compound; symmetry; system; functional; remark; result
atomic I adsorbed on Ir(111) precovered with 11.6 F per nm²; -; 1.03 nm² cell; rev-vdW-DF2; this method missed its lab check on clean surfaces; "chemisorption or physisorption energy (negative if bound) -3.66 eV; shift in adsorption energy vs. the clean surface (positive if weaker) -0.54 eV"
amorphous phase of In-Ga-Zn-O with 2:1:3 cation stoichiometry; -; "Zn atom (bonded to 4 O; 3.48 Å from the defect) at an O vacancy (charge +2; the missing O was bonded to 2 In and 2 Zn; nearest metals In at 2.4 Å, In at 2.4 Å, Zn at 2.6 Å, Zn at 3.4 Å and Zn at 3.5 Å)"; HSE06 on r2SCAN geometries; "such values missed their lab check; a learned potential made the glass"; ⁶⁷Zn quadrupole coupling constant (C_Q) 27.7 MHz
amorphous In-Ga-Zn oxide (In:Ga:Zn = 5:1:6); -; "O atom (bonded to 2 In and 1 Zn; to 2 In and 2 Zn without the defect; 3.97 Å from the defect) at interstitial H (charge -1; as a hydroxyl; nearest metals Zn at 2.3 Å, In at 2.5 Å, Ga at 2.8 Å, In at 3.0 Å and Zn at 3.2 Å)"; HSE06 on r2SCAN geometries; "such values missed their lab check; a learned potential made the glass; it may ionize in a larger cell; metals trap two of the electrons, and in HSE06 such forms are almost never as stable as charge +1; includes a lasting rearrangement of the glass"; oxygen-17 quadrupolar coupling C_Q 4.33 MHz
GaN(10-10) terminated by one NH2 per top Ga and one H per top N, after NH2→F substitution of 6.1 per nm²; -; reaction NH2(surface) + 1/2 F2(g) → F(surface) + 1/2 N2(g) + H2(g), 0.99 nm² slab cell; RPBE//r2SCAN+rVV10; not checked against measurements; average ΔE of reaction over the coverage range from zero to the present coverage -2.73 eV
4H-SiC; P63mc; C on Si's site next to P on Si's site, 4H polytype, charge -1, on the Si site with 4 C at 1.88 to 1.89 Å, atom: C with 1 P at 1.70 Å and 2 Si at 1.81 to 1.82 Å, 1.7 Å from the defect; PBEsol ΔSCF on r2SCAN geometries; such values missed their lab check; "C 1s binding energy shift with respect to the corresponding site in the pristine bulk -1.28 eV; C 1s core-level shift with respect to the site-averaged pristine bulk value -1.31 eV"
W diffusion along the Σ = 5 symmetrical [001] tilt boundary on the (210) plane in body-centred cubic Mo; -; -; r2SCAN meta-GGA; "this method missed its lab check; may depend on the cell's width"; energy difference between the substitutional W–vacancy pair on Mo sites and the most stable state of W there 0.66 eV
aqueous-phase oxidation of GeH(SiH3)(OH)-SiH3 (a cluster representing SiGe) at the Ge-Si bond by the HO2⁻ ion; -; 3 more waters included explicitly, 1 mol dm⁻³ etchant, oxidation proceeds stepwise; PBE0-D3(BJ)/SMD//B3LYP-D4; "this method missed its lab check; ωB97M-V's barriers for Ge and SiGe are far above those from measured etch rates"; maximum Gibbs energy rise from the reactants or any on- or off-path minimum to a later transition state at 25 °C 28.6 kJ mol⁻¹
c-Si; -; interstitial Na atom adjacent to substitutional C (Na_i–C_Si), overall spin moment 0 μB when the defect charge is +1, 1 μB when it is 0; HISS; "one charge is never the lowest (negative U); the pair isn't bound at some charges; such values missed their lab check"; "vertical absorption energy for exciting an electron from the defect at charge 0 to the conduction band 1.32 eV; vertical transition energy for radiative hole capture, initial charge state 0 0.10 eV"
V_O + 2H defect close to the HfO2/Si(001) interface; -; d = 6.5 Å from interface 1 (upper Si(001)/a-HfO2 interface) into amorphous HfO2; r2SCAN meta-GGA; "one site in one model; a lower structure may be missing; not checked against measurements"; "binding energy of 2 H relative to free atoms (positive = bound), in charge state +2 before and after 5.56 eV; binding energy of 2 H atoms with respect to free atoms, positive for bound, Fermi level at the Si valence-band edge 5.56 eV; energy to remove 2 H atoms to the free-atom limit, Fermi level at the Si midgap 5.56 eV"
MnCl2(10-14) surface; -; reaction Mn(Me2amd)* + Cl* + H(Me2amd)(g) → Mn(Me2amd)2* + HCl(g) (Me2amd = N,N'-dimethylacetamidinate) at a top Mn atom (originally bonded to 5 Cl), 1.58 nm² slab cell; ωB97M-V//r2SCAN+rVV10; not checked against measurements; ligand uptake energy (negative = exothermic) 0.49 eV
CH3 adsorbed on the mixed aluminum/scandium-terminated (111) face of Al3Sc already covered with 8.6 bromine atoms per square nanometer; -; slab cell with a surface area of 1.16 nm²; r2SCAN+rVV10//rev-vdW-DF2; the same calculation in rev-vdW-DF2 missed its lab check on clean surfaces; "chemisorption or physisorption energy (negative if bound) -1.28 eV; shift in adsorption energy vs. the clean surface (positive if weaker) 0.79 eV"
reaction Rh(MeCp)(chd)* + O* → Rh(cyclo[CH2CHCHCHCHCH])(MeCp)* + OH* on Rh(100); -; chd: 1,3-cyclohexadiene; harmonic transition-state theory on optB88-vdW//rev-vdW-DF2; "the same calculation in rev-vdW-DF2 missed its lab check on barriers; a bond is so stretched that an adsorbate may be little more than its pieces"; log10 of the reverse rate constant in s⁻¹ at 300 °C, per site at unit coverages -12.2